Simulation summary

amorphous phase of In-Ga-Zn-O with 2:1:3 cation stoichiometry, Zn atom (bonded to 4 O; to 5 O without the defect; 3.98 Å from the defect) at an O vacancy holding two H (charge 0; as two H on metals; the missing O was bonded to 1 Ga and 3 Zn; nearest metals Zn at 1.9 Å, Zn at 2.0 Å, Zn at 2.5 Å, Ga at 3.2 Å and Zn at 3.3 Å) by LAK on r2SCAN geometries (remark: such values missed their lab check; a learned potential made the glass) → C_Q(⁶⁷Zn) -19.2 MHz